Calculated properties

compound & space group & case & method & remark & result \\
\hline
A15 V₃Ge & Pm-3n & Si-on-Ge substitution (Si(Ge)), 1 in every 8 substituted & r2SCAN+D3(BJ)-ATM & - & substitutional energy -0.53 eV \\
hafnium oxide (HfO₂) & Pbca & (0 0 1) facet, 10.1 Å thick layer & r²SCAN & - & ionisation energy 7.55 eV \\
BaNi2As2 & C2/m & (110) surface, 11.8 Å film & PBEsol & doubtful: it includes the strain energy of another functional's geometry & surface formation energy 0.76 J m-2 \\
BiYI₆ & R3 & - & GLLB-SC & - & directionally averaged hole effective mass (harmonic mean) 2.496 m0 \\
SnGe₃ & P3m1 & Ga-on-Ge substitution (Ga(Ge)) (next to 4 Ge), 1 in every 27 substituted & r²SCAN & - & unit-cell parameter a 4.148 Å; unit cell dimension c 6.910 Å; average distance from the dopant site to its 4 nearest neighbors 2.483 Å; lattice volume change on a per-atom basis -0.280 % \\
Zn4SeTe3 & Amm2 & Ga substituting for Zn (next to 1 Se and 3 Te), 6.25% Ga & PBEsol & - & unit-cell parameter a 4.229 Å; length of lattice vector b 8.489 Å; unit cell dimension c 11.96 Å; average distance from the dopant site to its 4 nearest neighbors 2.693 Å; lattice volume change on a per-atom basis 1.131 % \\
YNaSe₂ & R-3m & - & PBEsol & - & maximum zone-centre vibrational frequency of the computational cell 218.0 1/cm \\
delta-iron selenide & - & As-on-Se substitution (As(Se)), dopant: As, 12.5% & PBE & - & N(E) within ~0.4 eV of EF 1.111 states/eV per atom; spin polarization near EF -42.57 %; total spin moment ms of the cell 17.48 μB; highest spin magnetic moment among all atomic sites 2.254 μB \\
Nb₂Ta₄AsPC₄ & Cm & - & LAK & doubtful: it includes the strain energy of another functional's geometry & ΔE_mix vs. Pm Ta₂NbPC₂ and Pm Ta₂NbAsC₂ -1.289 meV per atom \\
1T-HfS2 & P-3m1 & sheet, 3 layers & LDA & - & conduction band minimum below the vacuum level 5.63 eV \\
ReNa₂I₆ & R-3 & - & LDA & - & directionally averaged hole effective mass (harmonic mean) 1.912 m0; highest spin magnetic moment among all atomic sites 2.050 μB \\
W & Im-3m & - & SCAN & - & N(E) within ~0.2 eV of EF 0.403 states/eV per atom; average vF 9.014 10⁵ m/s \\
SnSi₂O₆ & C2 & neutral Sn vacancy defect (Vac(Sn)), supercell size: 36 atoms & PBEsol & - & total spin moment ms of the cell 4 μB; highest spin magnetic moment among all atomic sites 0.667 μB \\
SnCs₂Br₅Cl & I4mm & - & PBEsol & - & average high-frequency dielectric constant 3.513; orientationally averaged refractive index in the long-wavelength limit 1.874 \\
AlMg & R-3m & - & PBEsol & - & cell volume per atom 19.1 Å3/atom \\
Zn₂BeS₃(11-20) surface & P3m1 & 7.3 Å thick layer & r²SCAN & - & surface formation energy 0.49 J m-2 \\